Simulation summary

When Pt<sub>3</sub>PdSi<sub>4</sub> (Pm) (-1.6% biaxial strain in the (001) plane) is calculated with PET-OMat-S (machine-learned potential), the E<sub>strain</sub> is 6.667 meV per atom and the average of the two in-plane principal stresses (tension taken as positive) is -4.208 GPa.
We ran MACE-MPA-0 (machine-learned potential) on Co<sub>2</sub>Pd (P-3m1) (-1.5% biaxial strain in the (0001) plane) and found that its E<sub>strain</sub> is 7.581 meV per atom and its average of the two in-plane principal stresses (tension taken as positive) is -6.691 GPa.
When RuNiSi<sub>2</sub> (P2<sub>1</sub>) (-1.6% uniaxial strain along [001]) is calculated with DFT-PBEsol, the E<sub>strain</sub> is 2.636 meV per atom and the applied uniaxial stress (σ > 0 for tension) is -4.375 GPa.
We ran MACE-MPA-0 (machine-learned potential) on TiTaNbCo9 (P4mm) (-1.6% biaxial strain in the (100) plane) and found that its E<sub>strain</sub> is 5.713 meV per atom and its average of the two in-plane principal stresses (tension taken as positive) is -4.859 GPa.
We ran PET-OMat-S (machine-learned potential) on ordered Ga<sub>0.5</sub>Al<sub>0.5</sub>N (P3m1) (-2% biaxial strain in the (0001) plane) and found that its E<sub>strain</sub> is 12.39 meV per atom and its average of the two in-plane principal stresses (tension taken as positive) is -9.239 GPa.
We ran non-SCC DFTB (tight binding) on SiO<sub>2</sub> (P2<sub>1</sub>2<sub>1</sub>2<sub>1</sub>) (+0.75% biaxial strain in the (100) plane) and found that its E<sub>strain</sub> is 0.333 meV per atom and its average of the two in-plane principal stresses (tension taken as positive) is 0.532 GPa.
When cubic SrTiO<sub>3</sub> (-1.5% biaxial strain in the (111) plane) is calculated with PET-MAD-S 1.6 (machine-learned potential), the E<sub>strain</sub> is 6.306 meV per atom and the average of the two in-plane principal stresses (tension taken as positive) is -5.758 GPa.
When alpha-CsCl (Pm-3m) (+0.75% biaxial strain in the (111) plane) is calculated with DFT-PBE, the E<sub>strain</sub> is 0.150 meV per atom and the average of the two in-plane principal stresses (tension taken as positive) is 0.153 GPa.